Computed values

Crystal  Theory  Remark  Result
tetragonal HfSiO4(100)/tetragonal Bi2OS2(001) heterojunction  r2SCAN+rVV10 with HSE06 band edges  -  valence offset (film less substrate) -3.26 eV; conduction offset (film less substrate) 3.09 eV
cubic GaP(110)/tetragonal InGaP2(112) [zincblende (110)]  r2SCAN+rVV10  -  work of separation 1.93 J/m²; shortest distance across 2.36 Å; interface dipole 0.108 eV
P-6c2 BaTiSi3O9(0001) on P63mc ZnO(0001)A  r2SCAN+rVV10  -  work of separation 2.33 J/m²; shortest distance across 1.60 Å; interface dipole -0.242 eV
cubic Pt(111)/trigonal Ag2BaS2(0001) interface  r2SCAN+rVV10 with HSE06 band edges  this method failed a lab check: a barrier's change between two metals on one substrate  electron barrier 1.03 eV; hole barrier 0.956 eV